Calculated properties

At the HSE06, on the structure from r²SCAN+rVV10, of the electrons alone, at long wavelengths level, CaGeTe2 (R-3m, No. 166) shows a birefringence Δn calculated with HSE06 of 0.453 and a n (HSE06) of 3.390.